Simulation summary

Calculations on substitutional Ru on the Si site in beta-Y2Si2O7 (with 10% ruthenium) with DD-r2SCANH yield a calculated largest spacing between adjacent energy levels near the Fermi level of 5.042 eV and a calculated electronic gap between occupied and empty levels of 5.042 eV.